TaNbC2 [P4/mmm] by optB88-vdW → cell volume per atom 11.3 Å^3/atom
CsCl-type ScAg by PBE (remark: without LO-TO splitting) → highest Γ-point phonon frequency 158 cm^-1
CsCl-type CaPd [Pm-3m] by r²SCAN → elastic constant C<sub>44</sub> 26.85 GPa, polarization-averaged intraband plasma energy 4.801 eV, ρ × λ (directional average) 17.16 10⁻¹⁶ Ω m², VRH Poisson's ratio 0.341, polycrystalline longitudinal elastic wave velocity v<sub>l</sub> 3.981 km/s, transverse sound velocity v<sub>t</sub> of the polycrystalline aggregate 1.956 km/s
CsCl-type YAu by PBEsol → bulk elastic modulus 96 GPa
tetragonal PbTiO<sub>3</sub> [P4mm], under 12 GPa by PBEsol → bulk elastic modulus 212 GPa; vs experimental value: PbTiO3 (tetragonal perovskite, P4mm) at ambient pressure: bulk modulus = 82.4 GPa (Birch-Murnaghan fit, K0' assumed 4.0, X-ray diffraction compression)
rock-salt PbSe [Fm-3m], -1.5% biaxial strain in the (111) plane, other dimensions held by PET-MAD-S 1.6 (machine-learned potential) → E<sub>strain</sub> 4.512 meV atom⁻¹, mean biaxial stress (tension positive) -1.664 GPa
La2C [R-3m] by PBE → cell volume per atom 28.0 Å^3/atom
tetragonal ordered Mg<sub>0.5</sub>Zn<sub>0.5</sub>Te [P-4m2], biaxial ε<sub>∥</sub> = +0.5%, (001) plane by PBEsol → lowest ω<sub>opt</sub>(Γ) (< 0 if imaginary) 54.28 cm^-1, directionally averaged lattice thermal conductivity κ<sub>L</sub> at 300 K 9.627 W m-1 K-1, 300 K lattice thermal conductivity (LTC) transverse to the c axis 10.27 W m-1 K-1, c-axis lattice thermal conductivity at 300 K 8.342 W m-1 K-1, κ<sub>l</sub>,avg (300 K, no isotope scattering) 9.947 W m-1 K-1